Computed values

## CdInGaS4 (P222)
DFT (r2SCAN) results
remark: doubtful
hole effective mass (harmonic mean over directions): 0.515 mₑ